Simulation summary

Q: What does r²SCAN ΔSCF on r²SCAN+rVV10 geometries give for a surface Ni atom (bonded to 3 Si, and to N of the adsorbate; level with the adsorbate-free surface's top heavy atom) beside reacted NO (split into N (on Ni and Si) and O (on Si)) on clean NiSi(010) slab (Miller indices referred to the Pnma cell with b shortest) (surface coverage 0.89 nm⁻²) (remark: its lab check passed, but had no case like this; the thin slab distorts; the surface is metastable, as it has a lower form; other products may be lower)?
A: The Ni 2p3/2 binding energy shift relative to the substrate peak is -1.13 eV, the Ni 2p3/2 CLS in the initial-state approximation, relative to the substrate peak is -0.97 eV and the Ni 2p3/2 final-state shift vs. the substrate line is -0.16 eV.